First-principles data

We ran r²SCAN on r²SCAN+rVV10 geometries on the reaction Sn-O + H2 → Sn-H + H-O of one molecule with one Sn-O bond in glassy SnO<sub>2</sub> (at one 1.93 Å bond picked for a low transition state and for a low product, with the attacked Sn bonded to 5 O, and the leaving O to 2 Sn at an angle of 128° to the bond) (remark: the same calculation in r2SCAN+rVV10 missed its lab check on reaction energies; a learned potential made the glass; the search is unsure in glasses with a metal; reducing the cations instead may be far more favourable; the attacked bond doesn't fully break) and found that its reaction energy relative to the gas-phase molecule and the pristine glass (negative = exothermic) is -0.61 eV.

We ran RPBE//r²SCAN+rVV10 on the etch step (*N)2(*NH)Si(NH2) + HF(g) → (*N)(*NH)SiF(NH2) + *NH (HF breaking the Si-N back bond (to *N), with a neighbouring group of the surface as the proton's relay) on a-Si<sub>3</sub>N<sub>4</sub> (NH<sub>2</sub> areal density = 4.3 nm⁻², NH areal density = 4.3 nm⁻²) (at the Si that starts bonded to N at 1.71, N at 1.71, N at 1.81 and N at 1.85 Å, whose 1.85 Å bond breaks, 1.16 nm² cell) (remark: not checked against measurements; one patch of a glass that a learned potential made; one site of one small amorphous model; the surface is metastable, as it has a lower form) and found that its energy of reaction from isolated reactants to product at the most favorable site sampled is -1.76 eV.

We ran rev-vdW-DF2//r²SCAN+rVV10 on the etch step Cl2(g) → 2 Cl (each on 1 Ta) (Cl2 breaking its Cl-Cl bond) on bare cubic TaN(100), distorted (1.54 nm² cell) (remark: not checked against measurements; its electronic state is in doubt; the ideal slab's distortion is peculiar to this cell) and found that its reaction energy referenced to the separated reactants is -5.41 eV.

When the elementary step *SiCl<sub>3</sub>CH<sub>2</sub>CHCH<sub>2</sub> → *SiCl<sub>2</sub>CH<sub>2</sub>CHCH<sub>2</sub> + *Cl on the Ni/Si-terminated (010) facet of NiSi in the cell setting with b < a < c is calculated with optB88-vdW//rev-vdW-DF2 (remark: not checked against measurements), the ΔE<sub>rxn</sub> (species adsorbed separately) is -1.02 eV.